First-principles data

crystal & space group & theory & result \\
\hline
tetragonal Cd4BeSeTe4 & I-4m2 & PET-OMAD-S (machine-learned potential) & formation energy from the elements -0.38 eV per atom \\
Sr2PbS3 & P-3m1 & r²SCAN & average volume per atom 27.4 Å3/atom \\
tetragonal Mg5STe4 & I-4m2 & TASK & hole effective mass mh* harmonically averaged over directions 0.640 mₑ \\
CrSe2 & P-3m1 & AM05+SOC & density of electronic states g(E) within roughly 0.2 eV on either side of the Fermi level 0.624 states/eV per atom; maximum local spin moment 2.514 μB; largest absolute orbital contribution to an atom's magnetic moment 0.023 μB \\